First-principles data

adsorbed cyclo-CCH(O)CHCHCH on the (101̄5) surface of ruthenium; rev-vdW-DF2 (remark: this method missed its lab check); ΔEf (vs. H₂O(g), CH₄(g), H₂(g)): 4.49 eV